Calculated properties

| Compound | Symmetry | Case | Functional | Remark | Relative change in volume ΔV/V_0 [%] |
|---|---|---|---|---|---|
| rhombohedral RuCo2NiSi8 | No. 160 | at 5 GPa | DFT (r2SCAN) | - | -2.461 |
| FePSe3 | R-3 | at 1.5 GPa | PBE+D3(BJ) | doubtful | -4.067 |
| Cu3VO4 | I-42m | at 4 GPa | DFT (PBE) | - | -3.103 |
| tetragonal Gd2SiWO8 | No. 82 | at 8 GPa | DFT (PBEsol) | - | -4.539 |
| tetragonal HfWSe5 | No. 107 | at 1 GPa | DFT (PBE) | - | -2.467 |
| tetragonal Cs2CaSnBr6 | No. 123 | at 2 GPa | DFT (PBE) | - | -8.124 |
| paraelectric LiNbO3 | - | at 5 GPa | DFT (PBEsol) | - | -2.983 |
| hexagonal MoP | - | at 2.5 GPa | DFT (PBE) | - | -1.126 |
| rhombohedral In2Al2O3S3 | No. 146 | at 5 GPa | DFT (PBE) | - | -4.777 |
| tetragonal La2AlRuO6 | No. 123 | at 3 GPa | DFT-LDA | - | -1.271 |
| Pd6GeSi2 | P-6 | at 9 GPa | DFT (PBEsol) | - | -4.152 |
| tetragonal PbSnSTe | No. 123 | at 1 GPa | DFT (r2SCAN) | - | -1.969 |